{"formula": "PtPdZrHfSi2", "sg": "Pmc2_1", "case": "(010) slab, 15.1 Å film", "xc": "PBEsol", "vacuum work function [eV]": 3.67}
{"formula": "Cd2TiSnO6", "sg": "R3", "xc": "SevenNet-l3i5 (machine-learned potential)", "bulk modulus K [GPa]": 135}